Simulation summary

Formula, Space group, System, Theory, Remark, Result, expt.
Bi3SbTe6, -, "neutral vacancy on the tellurium sublattice (site 4 of 6) in a sheet, supercell of 20 atoms", DFT (PBE), -, vertical distance between the top and bottom atoms 7.501 Å; mean outward relaxation of the nearest neighbours around the defect -0.127 Å; largest host-atom relaxation distance 0.296 Å, -
monoclinic HfZr2N3, "C2/m, monoclinic", "oxygen incorporated on the nitrogen sublattice (site 1 of 2), 16.7% O doping", DFT (PBEsol), -, cell parameter a 5.558 Å; length of lattice vector b 9.634 Å; lattice constant c 5.560 Å; mean dopant-site bond length (CN = 6) 2.344 Å; volumetric strain based on volume per atom 0.251 %, -
rhombohedral ordered Cd0.2Zn0.8S0.6Te0.4, "R3m, rhombohedral", -, PET-MAD-S 1.6 (machine-learned potential), -, formation energy per atom -0.76 eV/atom, -
tetragonal TiNbCN, "I-4m2, tetragonal", "neutral vacancy on the carbon sublattice (next to 2 Nb and 4 Ti), supercell of 32 atoms", SCAN, -, "near-Fermi-level density of states (DOS, window half-width ≈ 0.4 eV) 0.381 states/eV per atom", -
MoPO5, P4/n, "neutral Mo vacancy, 28-atom cell, from the pure elements", DFT (r2SCAN), doubtful: it includes the strain energy of another functional's geometry, formation energy E_f 11.14 eV, -
PbO-type FeTe, -, "free-standing 2D crystal, 4 monolayers", PBE+D2, -, magnetic moment 1.09 μB per atom, -
tetragonal ZrO2 (100) surface, -, film thickness 14.3 Å, DFT (PBEsol), "doubtful: the cells may differ in a second way, such as a distortion that only some of them made, so their differences needn't come from the stated change", conduction band minimum below the vacuum level 2.31 eV, ZrO2 (phase not stated): electron affinity = 2.4 eV
monoclinic ordered Si3.5Ge0.5C3, "Cm, monoclinic", -, optB88-vdW, doubtful: it includes the strain energy of another functional's geometry, formation energy per atom -0.04 eV/atom, -
Mg2Sn2As3, R3m, "(11-20) surface, 4.1 Å film", DFT (PBE), -, workfunction 4.69 eV, -
tetragonal ordered Sn0.625Si0.25Ge0.125, "I-42m, tetragonal", -, PET-MAD-S 1.6 (machine-learned potential), -, polycrystalline shear modulus in the Voigt-Reuss-Hill approximation 25.12 GPa; Young's modulus (Voigt–Reuss–Hill average) 64.63 GPa; maximum zone-centre vibrational frequency of the computational cell 317.1 cm⁻¹; mixing enthalpy with respect to P-4m2 SiGe3 and P-4m2 Sn3Si 9.451 meV/atom; isotropic Poisson ratio (VRH) 0.286; empirical-model Hv 3.793 GPa, -
trigonal Bi5SbSeTe5, "P3m1, trigonal", "neutral interstitial antimony, supercell of 36 atoms", PBEsol+D3, -, calculated HOMO-LUMO gap 0.000 eV, -
body-centered tetragonal ZnO, -, "neutral vacancy on the zinc sublattice, biaxially strained by +3% in the (001) plane, supercell of 32 atoms, oxygen-rich", SevenNet-0 (machine-learned potential), -, formation energy E_f 2.22 eV, -
InAlP2, Pmn21, "(100) surface, 8.0 Å film", DFT (r2SCAN), -, γ_surf 0.74 J/m^2, -
YAlO3, P3m1, -, DFT (r2SCAN), -, cell parameter a 3.306 Å; lattice constant c 6.444 Å; calculated density 4.463 g/cm^3; average nearest-neighbor distance ⟨dNN⟩ 1.952 Å; mean interatomic distance between aluminum and its 4 nearest neighbouring atoms 1.883 Å, "YAlO3 (orthorhombic perovskite, Pnma): density = 5.35 g/cm³"
monoclinic Pt4InSb (010) surface, "C2/m, monoclinic", film thickness 4.0 Å, DFT (PBE), doubtful: it includes the strain energy of another functional's geometry, γ_surf 1.39 J/m^2, -
rhombohedral Mn2NiAuSb2, "R3m, rhombohedral", "neutral antisite gold on the nickel sublattice, supercell of 24 atoms", DFT (r2SCAN), -, "near-Fermi-level density of states (DOS, window half-width ≈ 0.4 eV) 0.195 states/eV per atom; spin polarization P close to the Fermi level 50.95 %; total spin magnetic moment of the cell 36.93 μ_B; maximum local spin moment 4.196 μ_B", -